DFT results

single-atom Hf on a suspended graphene sheet with a 4N-substituted divacancy rim by HSE06+rVV10 on r²SCAN+rVV10 geometries (remark: the same calculation in r2SCAN+rVV10 missed its lab check) -> adsorption energy at the most stable site, relative to the isolated atom (positive = bound) 9.36 eV, E_TS − E_free atom for penetration through the sheet -7.99 eV, energy relative to an adatom on the pristine sheet at its deepest site -7.74 eV, saddle-point energy for permeation through the sheet, relative to an adatom on the pristine sheet -6.37 eV
an isolated pair of neutral Ni and Xe atoms, lowest electronic state found, spin-unrestricted by scalar-relativistic PBE0 (remark: unlike r2SCAN's) -> net number of unpaired spins at a separation of 0.4 Å 2
gas-phase DEA channel GaO(OH) + e⁻ → GaO + OH⁻ by B2GP-PLYP-D3(BJ)//ωB97X-D3(BJ) (remark: not checked against measurements) -> thermochemical threshold E_th(0 K) 2.24 eV
gaseous Ta(NEt)Cl3, name: trichloro(ethylimido)tantalum by ωB97M-V//ωB97X-D3(BJ) -> nitrogen 2p content of the orbital vacated by vertical electron removal 51 %, chlorine 3p content of the orbital vacated by vertical electron removal 16 %, tantalum 5d content of the orbital vacated by vertical electron removal 16 %, hydrogen 1s content of the orbital vacated by vertical electron removal 10 %, carbon 2p content of the orbital vacated by vertical electron removal 5 %, √⟨r²⟩ of the orbital emptied upon vertical ionization 1.8 Å
gas-phase dissociative electron attachment e⁻ + GaMe2(iBu) → GaMe(iBu) + CH3⁻ by r²SCAN-D4//ωB97X-D3(BJ) (remark: not checked against measurements) -> thermochemical threshold E_th(0 K) 3.10 eV
clean gold (111) surface, ordered monolayer of the carboxylic acid C5H10O2 (R-COOH → RCOO* + ½ H2, R = butyl), coverage 3.92 molecules nm⁻², 2 per surface cell by rev-vdW-DF2 (remark: this kind of calculation missed its lab check; such changes were mostly too negative; without the herringbone reconstruction) -> Φ_coated − Φ_uncoated -0.71 eV
otherwise H-terminated Ge(001)-(2×1), reaction AsH3(g) → AsH2* + H* (dissociative adsorption) at the two atoms of one dimer (bare Ge and bare Ge), lateral cell area of 2.56 nm² by r²SCAN+rVV10 -> d(As–Ge) at the TS (bond formed) 2.48 Å, d(H–Ge) at the TS (bond formed) 2.08 Å, TS bond length of the As–H bond that is cleaved 1.67 Å, lower bound on the TS imaginary frequency 815 cm-1
hydrogenated amorphous silicon carbide (a-SiC:H, 42 at.% H, Si40C44H60 cell), reaction Si-C + NH3 → Si-NH2 + H-C of one molecule with one Si-C bond, at one 1.9 Å bond picked as typical, with the attacked Si bonded to 4 C, and the leaving C to 2 H and 2 Si at angles of 106°, 108° and 109° to the bond, with the molecule beside it, before it reacts by r²SCAN+rVV10 (remark: the glass is a bond-switching model) -> partial charge of the attacked silicon from Bader analysis 2.76 e, net Bader charge on the departing C -1.38 e, Bader charge on the N atom of the molecule -1.19 e, q_Bader(transferred H) 0.40 e
encounter complex in the gas-phase protolytic reaction of TiF4 with CH3OH yielding Ti(CH3O)F3 and HF, spin-zero state by ωB97M-V//ωB97X-D3(BJ) (remark: not checked against measurements) -> ΔH(298 K) relative to separated reactants -59.7 kJ mol⁻¹
dimolybdenum carbide (Mo2C) (space group No. 60), Ru_{i} diffusion, cell edges ordered a < c < b by r²SCAN -> QTAIM (Bader) net atomic charge of Ru at the saddle point -0.29 e, μ(Ru) at the transition state 0.0 μB, saddle-point relaxation volume 15.6 Å³, closest Ru-C contact in the saddle-point configuration 2.21 Å, closest Ru-Mo contact in the saddle-point configuration 2.27 Å
H2S on AlN(0001) carrying F at a 3:4 ratio to the top Al atoms, not dissociated, surface concentration 1.00E14 cm-2 by RPBE-D3//r²SCAN+rVV10 (remark: not checked against measurements; the slab has an unscreened polarization field; a bond of the surface opens) -> adsorption energy (negative if bound) -1.73 eV
surface reaction ScCp2Cl(ads) + AlCl2(ads) → ScCp2(ads) + AlCl3(ads) on Al/Sc-terminated Al3Sc(111) by harmonic transition-state theory on optB88-vdW//rev-vdW-DF2 (remark: the same calculation in rev-vdW-DF2 missed its lab check on barriers) -> log10 k_fwd (s⁻¹ per site, unit coverages) at 200 °C 8.2, log10 k_fwd (s⁻¹ per site, unit coverages) at 300 °C 8.9, log10 k_fwd (s⁻¹ per site, unit coverages) at 400 °C 9.5, log10 of the backward rate constant in site⁻¹ s⁻¹ at 300 °C and unit coverages 11.7
ditantalum nitride (Ta2N) (space group No. 162), H_{i} diffusion by PBEsol on rescaled r²SCAN geometries (remark: not checked against measurements; reaching this path from the most stable site may cost more) -> 3D migration energy barrier E_m without zero-point correction 0.94 eV, migration energy E_m for three-dimensional diffusion including r2SCAN ZPE 1.03 eV
3-hexyne adsorbed on hydroxylated α-Al2O3(0001), with 15.3 bridging OH per nm², coverage 0.73 per nm², intact by RPBE-D3//r²SCAN+rVV10 (remark: not checked against measurements) -> adsorption energy (negative if bound) -0.82 eV
initially bare anatase TiO2(101), after adsorbing 2.6 HF per nm², 1.16 nm² cell by HSE06//r²SCAN+rVV10 -> modification-induced vacuum level shift, measured against the potential deep inside the slab 0.13 eV
NH2/NH-terminated a-Si3N4 (4.3 NH2 nm⁻², 4.3 NH nm⁻²), O atom (in O2; bonded to O, and to Si of the surface) of reacted O2 (split into O (on N) and O (on Si)), surface concentration Γ = 0.86 nm⁻² by r²SCAN+rVV10 (remark: one small patch, and a learned potential made the glass; the surface is metastable, as it has a lower form; other products may be lower) -> bond length d(O-O) 1.62 Å, r(O_ads–Si_surf) 1.67 Å, height above the topmost non-hydrogen atom of the adsorbate-free surface -0.6 Å